First-principles data

* AlMo2 [Fmmm, no. 69]: HSE06 theoretical bandgap energy 0.00 eV